First-principles data

crystal, case, functional, remark, change in adsorption energy from the clean surface (positive if weaker) [eV]
BH3/Ru(10-15) with 1.8 acac nm⁻² preadsorbed, "1.69 nm² cell, acac: acetylacetonate", r2SCAN+rVV10//rev-vdW-DF2, the same calculation in rev-vdW-DF2 missed its lab check on clean surfaces; the clean surface's cell may differ in width, -0.01